Calculated properties

* ruthenium (Ru) (P6₃/mmc), phosphorus atoms randomly occupying ruthenium lattice sites, concentration of 3.1 per 100 host sites, no thermal vibrations, isotropic average: PBEsol + Kubo-Greenwood (remark: not checked against measurements) ρ_res 25.7 micro-ohm cm, specific residual resistivity of the defects ρ_0/c 8.2 μΩ cm per % of sites
* hafnium nitride (HfN) (Fm3̄m), silicon atoms randomly occupying hafnium lattice sites, 12.0 defects per 100 lattice sites, i.e. 24% of the Hf sublattice, static lattice, directionally averaged: r²SCAN + Kubo-Greenwood on PBEsol geometries (remark: not checked against measurements; the lattice partly rebuilt itself on relaxing; not fully relaxed) ρ_res 180 micro-ohm cm, specific residual resistivity of the defects ρ_0/c 15 μΩ cm per % of sites
* CuAl₂ (amorphous), melt-quenched, frozen ions: LDA + Kubo-Greenwood on PBEsol geometries (remark: the same calculation in r2SCAN missed its lab check on glasses; a learned potential made the glass) electrical resistivity in the T → 0 limit 34.1 micro-ohm cm
* Al₃Ru₂ (I4/mmm), aluminum atoms randomly occupying ruthenium lattice sites, 3.0 defects per 100 lattice sites, i.e. 8% of the Ru sublattice, static lattice, directionally averaged: r²SCAN + Kubo-Greenwood on PBEsol geometries (remark: not checked against measurements; over 15% unsure, as the sampled cells differ) ρ_res 101 micro-ohm cm, specific residual resistivity of the defects ρ_0/c 34 μΩ cm per % of sites
* Ir₆₅Al₃₅ (amorphous), melt-quenched, frozen ions: PBEsol + Kubo-Greenwood (remark: the same calculation in r2SCAN missed its lab check on glasses; a learned potential made the glass) electrical resistivity in the T → 0 limit 169 micro-ohm cm
* TiSi2 (Cmcm), randomly placed Ti atoms on Si sites, 3.0 per 100 lattice sites, or 5% of the Si sites, atoms at rest, averaged over directions: r²SCAN + Kubo-Greenwood on PBEsol geometries (remark: not checked against measurements) ρ_res 114 micro-ohm cm, specific residual resistivity of the defects ρ_0/c 38 μΩ cm per % of sites
* amorphous Mo3Si, melt-quenched, atoms at rest: LDA + Kubo-Greenwood on PBEsol geometries (remark: the same calculation in r2SCAN missed its lab check on glasses; not fully relaxed; a learned potential made the glass) electrical resistivity in the T → 0 limit 131 micro-ohm cm
* ruthenium monosilicide (RuSi) (Pm3̄m), silicon atoms randomly occupying ruthenium lattice sites, 2.8 defects per 100 lattice sites, i.e. 6% of the Ru sublattice, static lattice, directionally averaged: r²SCAN + Kubo-Greenwood on PBEsol geometries (remark: not checked against measurements; the extrapolation to zero broadening is over 20% unsure) ρ_res 23.9 micro-ohm cm, specific residual resistivity of the defects ρ_0/c 8.4 μΩ cm per % of sites
* trititanium aluminide (Ti₃Al) (P6₃/mmc), anti-site disordering, degree of long-range order η = 0.75, 1 for perfect order, 0 for a random alloy, no lattice vibrations, isotropic average: PBEsol + Kubo-Greenwood (remark: not checked against measurements; unreliable and perhaps mostly an artifact, as the method gives even the perfect crystal a sizable resistivity; the host has few or slow carriers, so it may be off severalfold) ρ_res 187 micro-ohm cm
* ZrN (Fm-3m), randomly placed N vacancies, 2.9 per 100 lattice sites, or 6% of the N sites, atoms at rest, averaged over directions: LDA + Kubo-Greenwood on PBEsol geometries (remark: not checked against measurements) ρ_res 32.0 micro-ohm cm, specific residual resistivity of the defects ρ_0/c 11 μΩ cm per % of sites
* ruthenium aluminide (RuAl) (Pm3̄m), ruthenium atoms randomly occupying aluminum lattice sites, 11.8 defects per 100 lattice sites, i.e. 24% of the Al sublattice, static lattice, directionally averaged: PBEsol + Kubo-Greenwood (remark: not checked against measurements; run without spin, though such a defect may be magnetic) ρ_res 129 micro-ohm cm, specific residual resistivity of the defects ρ_0/c 11 μΩ cm per % of sites
* tungsten carbide (WC) (P6̄m2), C lattice sites left vacant at random, 5.9 defects per 100 lattice sites, i.e. 12% of the C sublattice, static lattice, directionally averaged: r²SCAN + Kubo-Greenwood on PBEsol geometries (remark: not checked against measurements; the extrapolation to zero broadening is over 20% unsure) ρ_res 113 micro-ohm cm, specific residual resistivity of the defects ρ_0/c 19 μΩ cm per % of sites
* Ti₂₀Si₈₀ (amorphous), melt-quenched, frozen ions: PBEsol + Kubo-Greenwood (remark: the same calculation in r2SCAN missed its lab check on glasses; such Si-rich glasses come out far too low; a learned potential made the glass) electrical resistivity in the T → 0 limit 137 micro-ohm cm
* ditantalum nitride (Ta₂N) (P3̄m1), chlorine atoms randomly occupying nitrogen lattice sites, 3.0 defects per 100 lattice sites, i.e. 9% of the N sublattice, static lattice, directionally averaged: LDA + Kubo-Greenwood on PBEsol geometries (remark: not checked against measurements; many defects may have changed form on relaxing) ρ_res 57.0 micro-ohm cm, specific residual resistivity of the defects ρ_0/c 19 μΩ cm per % of sites
* zirconium trialuminide (Al₃Zr) (I4/mmm), anti-site disordering, tetragonal D0_23, chemical long-range order 0.49 (ordered: 1, random: 0), frozen lattice, mean over directions: r²SCAN + Kubo-Greenwood on PBEsol geometries (remark: not checked against measurements; a cell changed shape, which a film might not allow) ρ_res 133 micro-ohm cm
* rhodium silicide (RhSi) (Pnma), anti-site disordering, degree of long-range order η = 0.90, 1 for perfect order, 0 for a random alloy, no lattice vibrations, isotropic average: LDA + Kubo-Greenwood on PBEsol geometries (remark: not checked against measurements; the host has few or slow carriers, so it may be off severalfold; a cell changed shape, which a film might not allow) ρ_res 238 micro-ohm cm